Simulation summary

- Ba4Ge2N4Br2ICl in P1, triclinic: SCAN (remark: doubtful: it includes the strain energy of another functional's geometry) E_form -1.28 eV/atom
- COSe in R3m, rhombohedral: rev-vdW-DF2 calculated electronic band gap 3.88 eV
- LiCrSe2 in P-3m1, trigonal: WC maximum atom-resolved spin moment 2.760 μ_B, MCA energy (positive for easy-axis anisotropy) 0.007 meV per atom, MAE per unit volume (positive for easy-axis anisotropy) 0.067 MJ/m³, orbital moment m_orb of the most strongly magnetic element 0.002 μ_B
- ZrTiMn2Cu8Ga4 in I4/mmm, tetragonal: DFT-r2SCAN volume per atom 13.6 Å3/atom
- C4H3N3 in Pc, monoclinic: HSE06+D3 (remark: doubtful) effective mass of electrons 2.77 m0
- O'3-NaNiO2, +1.5% biaxial strain in the (001) plane, other dimensions held: DFT-PBEsol calculated electronic band gap 0.00 eV
- In2GaAlP4 in P3m1, trigonal: GW (G₀W₀@PBE) calculated lowest direct band-gap energy E_dir 1.572 eV
- Ag2HgGeS4 in I-42m, tetragonal: GW (G₀W₀@HSE06) calculated lowest direct band-gap energy E_dir 1.416 eV